Formula & Symmetry & Functional & Result \\
\hline
monoclinic AlB₃N₃Sb & Cm & LAK & density of electronic states g(E) within roughly 0.2 eV on either side of the Fermi level 0.091 states/eV per atom \\
hexagonal Sc₃Os₃Ge₂Si & P6̄2m & vdW-DF2 & density of electronic states g(E) within roughly 0.2 eV on either side of the Fermi level 0.237 states/eV per atom \\
cubic Pd₇Cu & Fm3̄m & GGA-PBEsol & density of electronic states g(E) within roughly 0.2 eV on either side of the Fermi level 1.498 states/eV per atom; Hill shear modulus 58.49 GPa; Young's modulus E in the Hill approximation 159.9 GPa; elastic tensor component C11 246.8 GPa; elastic tensor component C12 177.2 GPa; elastic tensor component C44 82.88 GPa \\
monoclinic VWSb₄ & Cm & GGA-PBEsol & density of electronic states g(E) within roughly 0.2 eV on either side of the Fermi level 0.554 states/eV per atom; Hill shear modulus 70.31 GPa; Young's modulus E in the Hill approximation 174.9 GPa; Hill-averaged Poisson ratio 0.243; polycrystalline longitudinal sound velocity 4.629 km s⁻¹; vt (polycrystal) 2.696 km s⁻¹ \\